HISS gives a (100) film of CaIrP (about 8 Å thick (on the ordered crystal's own axes)) a calculated VBM–CBM gap of 0.00 eV.

LDA predicts that monoclinic ScBi2SeS3Cl (space group #8) has a calculated VBM–CBM gap of 1.36 eV.

HSE12s gives the (100) face of tetragonal Ba2Y2Bi2S (space group #139) (10.3 Å thick film) a calculated VBM–CBM gap of 0.00 eV.

HSE06 predicts that the (010) face of monoclinic InGaS2 (space group #15) (11.9 Å thick film) has a calculated VBM–CBM gap of 0.80 eV.